First-principles data

## K6MgTe4 (P63mc)
r²SCAN+rVV10 results
net magnetic moment μ: 0.00 μB per atom